First-principles data

Task: estimate the GGA-PBEsol result for a (110)-oriented RhPt surface in P4/mmm (5.8 Å thick film).
Answer: density of states within about 0.2 eV of the Fermi energy 1.841 states/eV per atom

Task: estimate the GGA-PBEsol result for a (11-20)-oriented TiNbC2 surface in R-3m (9.3 Å thick film).
Answer: density of states within about 0.2 eV of the Fermi energy 0.362 states/eV per atom

Q: What does GGA-PBE give for Sc2CSe in R-3m?
A: The density of states within about 0.2 eV of the Fermi energy is 0.084 states/eV per atom.

Task: estimate the GGA-PBEsol result for a (100) thin film of HfTiGeSi3 (thickness t ≈ 9 Å (ordered-cell indices), Sn substitution at the outermost Ge sites).
Answer: density of states within about 0.2 eV of the Fermi energy 0.550 states/eV per atom